Calculated properties

Calculations on a Pca2_1 Hf0.5Zr0.5O2(001) ferroelectric capacitor with RuAl(110) top and bottom electrodes in short circuit (8 cation planes thick, ordered alloy, CsCl-type RuAl strained to fit the film, abrupt single-domain model, polarization counted from cubic fluorite, with 1/2 O added for each outermost cation at its top interface, polarized toward the top interface, at the interface that the polarization points away from) with r2SCAN+rVV10 (remark: not checked against measurements) yield a Zr(film)–Al(electrode) contacts per unit interface area of 2.5 per nm², a smallest interatomic separation between film-side Zr and electrode-side Al of 2.95 Å, a mean separation of film Zr and electrode Al atoms in contact across the interface of 2.98 Å, a Hf(film)–Al(electrode) contacts per unit interface area of 5.0 per nm², a smallest interatomic separation between film-side Hf and electrode-side Al of 3.07 Å and a mean separation of film Hf and electrode Al atoms in contact across the interface of 3.23 Å.